Calculated properties

Calculations on CH3CH2I* dissociation to CH2CH2I* + H* on (CH3)3CN/Mo(110) with 2.9 (CH3)3CN species/nm² (slab cell with a surface area of 1.75 nm²) with harmonic transition-state theory on RPBE//rev-vdW-DF2 (remark: the barrier may be too high, as the path starts above the reactants' lowest state; the path may rise further; any barrier to entering the layer is left out; only an estimate, as no saddle converged; further bonds break past the saddle) yield a log10 γ (reaction probability per gas-phase collision with the surface, no blocking by the layer, 300 °C) of -18.8.
With HSE, we obtain for O interstitial near the amorphous HfO2/amorphous In2O3 interface (0.0 Å deep in amorphous HfO2 measured from interface 1, +2 state with 1 Hf and 2 O neighbours, -2 state with 2 Hf and 1 In neighbours) (remark: one site in one model; this method missed its lab check; includes rebonding) a vertical charge transition level above the VBM of amorphous In2O3 (charge +1 → 0) of 2.79 eV, an E(q = 0, geometry of q = +1) − E(q = 0, relaxed geometry) of 1.78 eV and a total mass-weighted displacement, +1/0 of 14.1 amu^½ Å.
With a mean-field microkinetic model on rev-vdW-DF2 (worse than guessing on published processes), we obtain for thermal atomic layer deposition of Ir by sequential exposure of Ir(211) to (η⁵-C₅H₅)Ir(η⁴-C₄H₆) and O2 (doses: 10 Pa for 2 s then 100 Pa for 10 s, with 5 s purges) (remark: this model missed its lab check; every site acts as a step edge in the model; the precursor already loosens a ligand as it lands; the model has no sink for the precursor's carbon, so any that stays limits growth; crowding rests on a rough rule; etching; that may be false, as this functional puts deposition too far uphill; the outcome rests on a by-product's vapour pressure, which is very unsure; etching may be this functional's error) a net growth per cycle of iridium at a deposition temperature of 400 °C of -1.7 atoms/nm².
With TASK, we obtain for C interstitial near the amorphous HfO2/amorphous InGaZn4O7 interface (0.4 Å inward from interface 2 in amorphous HfO2, bonded to 3 O at q = +4 and to 2 O + 1 Zn at q = +2) (remark: one site in one model; not converged with the cell's size; its depth differs with its charge; the same calculation in HSE06 missed its lab check) a Hubbard U of the defect level, U_eff, with q = +3 as the middle charge state of -2.54 eV.
Calculations on the reaction C-C + HBr → C-Br + H-C of one molecule with one C-C bond in hydrogenated a-C containing 36 atom % H (C96H54 supercell) (cleaving one typical 1.58 Å bond, attacked C center with 2 H and 2 C ligands, leaving C with 1 H and 3 C, angles to the bond at the leaving atom 101°, 106° and 113°) with rev-vdW-DF2 on r2SCAN+rVV10 geometries (remark: the same calculation in r2SCAN+rVV10 missed its lab check on reaction energies; the glass is a bond-switching model) yield a reaction energy relative to the gas-phase molecule and the pristine glass (negative = exothermic) of -0.05 eV.
With HSE, we obtain for a substitutional cobalt impurity at the lanthanum site in A-type La2O3 (charge +3, spin 5/2, about Cs symmetry, nucleus: O with 1 Co at 1.83 Å and 3 La at 2.40 to 2.44 Å, 1.83 Å from the atom with the most spin) (remark: a lower, rearranged state exists) an integrated p spin density inside the atomic PAW sphere of 0.295 electrons.
With r²SCAN, we obtain for an O atom (bonded to 1 In and 3 Zn; 3.21 Å from the defect) at interstitial H (charge +1; as a hydroxyl; nearest metals Zn at 2.4 Å, Zn at 2.6 Å, Zn at 2.6 Å, Zn at 2.8 Å and Zn at 2.9 Å) in amorphous In-Zn oxide (In:Zn = 1:5) (remark: not checked against measurements; a learned potential made the glass; includes a lasting rearrangement of the glass; without the cell's charged background, about 0.2 eV higher per unit of positive charge; with the core hole its sign may differ) an O 1s BE shift (initial state only) vs. mean O BE of the defect-free film of -0.03 eV and an O 1s binding energy shift without final-state effects, relative to the same atom in the absence of the defect of -0.20 eV.
With optB88-vdW on rev-vdW-DF2 geometries, we obtain for an ordered monolayer of the alcohol C10H5F17O (R-OH → RO* + ½ H2, R = 1H,1H,2H,2H-perfluorodecyl) on bare Cu(100) (2.63 molecules per nm², 1 per cell) (remark: this kind of calculation missed its lab check; such changes were mostly too negative; noisy by about 0.05 eV) a work function shift relative to the uncoated surface of -0.24 eV.
With HSE06 on r2SCAN geometries, we obtain for an O atom (bonded to 2 In and 1 Zn; 3.11 Å from the defect) at an O vacancy holding one H (charge +1; as H on metal; the missing O was bonded to 1 In and 2 Zn; nearest metals Zn at 1.8 Å, In at 2.0 Å, Zn at 2.6 Å, Zn at 3.4 Å and Zn at 3.4 Å) in amorphous mixed oxide of indium, gallium and zinc in the atomic proportions 2:1:3 (remark: such values missed their lab check; a learned potential made the glass) a ¹⁷O quadrupole coupling C_Q (eQV_zz/h) of 6.02 MHz.
Calculations on an O vacancy with added H near the interface of amorphous ZrO2 on amorphous Al2O3 (5.4 Å into the amorphous ZrO2 from interface 1) with HISS (remark: one site in one model; a lower structure may be missing; the passivant doesn't stay bonded at the defect; includes a wider rearrangement of the stack; not checked against measurements) yield a ΔE of the passivation reaction with H2 molecules as reference, E_F = midgap of a-ZrO2 (ΔE < 0 exothermic) of -0.76 eV.
Calculations on a substitutional phosphorus impurity at the silicon site complexed with hydrogen at an interstitial site in alpha-quartz O2Si in P3221, No. 154 (spin magnetic moments of 1 and 0 μB in charge states -1 and -2, respectively, metastable in charge state -1) with HISS (remark: one charge is never the lowest (negative U); the pair isn't bound at some charges; such values missed their lab check) yield a Franck–Condon shift d_FC in charge state -1, from the geometry of charge state -2 of 1.73 eV, a Huang–Rhys factor for lattice relaxation after the charge-state change -2 → -1, evaluated in charge state -1 of 54, a ħω_eff, charge state q = -1, along the -1/-2 configuration coordinate of 27 meV, a Franck–Condon shift d_FC in charge state -2, from the geometry of charge state -1 of 1.95 eV, a Huang–Rhys factor for lattice relaxation after the charge-state change -1 → -2, evaluated in charge state -2 of 53 and a ħω_eff, charge state q = -2, along the -1/-2 configuration coordinate of 32 meV.
With r2SCAN+rVV10, we obtain for the reaction Si-O + CH3OH → Si-OCH3 + H-O of one molecule with one Si-O bond in amorphous La2Si2O7 (at one 1.63 Å bond picked for a low transition state and for a low product, with the attacked Si bonded to 4 O, and the leaving O to 1 Si and 2 La at angles of 100° and 130° to the bond) (remark: this method missed its lab check on reaction energies; a learned potential made the glass; other bonds change too; the search is unsure in glasses with a metal; includes a lasting rearrangement of the glass) a reaction energy relative to the gas-phase molecule and the pristine glass (negative = exothermic) of -0.87 eV.